First-principles data

Within r2SCAN ΔSCF on r2SCAN+rVV10 geometries, a C atom (in C4F5; bonded to 2 F and 2 C) of reacted hexafluorobutadiene (split into C5H3F5 (with CH3 from the slab, with no bond to the surface) and F (on Si)) on amorphous SiO2 with 4.1 Si-CH3 per nm² (coverage 0.69 per nm²) (remark: not checked against measurements; one small patch, and a learned potential made the glass; other products may be lower) is found to have a BE(C 1s) − BE(C 1s, C bonded to 2 F and C in C4F6 gas) of -0.56 eV, a C 1s chemical shift in the initial-state approximation, referenced to carbon bonded to 2 F and one C in the free C4F6 molecule of -0.21 eV and a C 1s BE shift due to final-state effects (ref. C bound to 2 F and C in C4F6 vapour) of -0.35 eV.